Simulation summary

Task: estimate the r2SCAN result for Pt3Zn3Ge2 (Pm).
Answer: density of states within about 0.4 eV of the Fermi level 0.307 states/eV per atom

Q: What does PBEsol give for Fe substituting for Rh in RhIrO4 (Cmmm) (1 in 4)?
A: The density of states within about 0.4 eV of the Fermi level is 0.514 states/eV per atom, the spin polarisation near the Fermi level is -4.81 %, the net spin moment of the cell is 0.894 μB and the largest spin moment on one atom is 0.949 μB.

Task: estimate the PBEsol result for C15 HfMo2.
Answer: density of states within about 0.4 eV of the Fermi level 0.585 states/eV per atom

Q: What does PBE give for a neutral Ti vacancy in TiTaSi4 (Amm2) (30-atom cell)?
A: The density of states within about 0.4 eV of the Fermi level is 0.325 states/eV per atom.